DFT results

At the DFT-r2SCAN level, the (110) surface of Sc5CuZn4 [P4/mmm] (9.3 Å film) shows an average DOS within approximately ±0.2 eV of the Fermi level of 0.993 states/eV per atom.
At the TM level, the (110) surface of CaWF6 [Fm-3m] (8.9 Å film) (remark: doubtful: it includes the strain energy of another functional's geometry) shows a γ_surf of 0.51 J/m^2.
At the MS0 level, neutral v_{Se} (next to 3 W) in TaW₃S₄Se₄ [Pmm2] (24-atom cell) shows an average DOS within approximately ±0.4 eV of the Fermi level of 0.334 states/eV per atom.
According to DFT-r2SCAN, the (100) surface of Au3Cu [I4/mmm] (5.9 Å film) has a γ_surf of 1.20 J/m^2.
According to DFT-HSE06, the YPdAs₂(100) surface [P4/nmm] (12.0 Å film) has an average DOS within approximately ±0.2 eV of the Fermi level of 0.366 states/eV per atom.
According to HSEsol, the Ti₂In₃(100) surface [P4/m] (10.1 Å film) has a theoretical electronic band gap of 0.00 eV.
At the HISS level, neutral v_{Mo} in Nb₂MoN₃ [P-6m2] (48-atom cell) shows an average DOS within approximately ±0.4 eV of the Fermi level of 0.210 states/eV per atom.
At the EAM (force field) level, TaNiCu [P-6m2] shows an elastic constant C44 of 40.84 GPa, a ν_VRH of 0.335, a longitudinal wave velocity of the polycrystalline aggregate of 4.156 km/s, a transverse wave speed cT in a polycrystalline solid of 2.069 km/s and a Debye temperature ΘD from the average sound velocity of 291.5 K.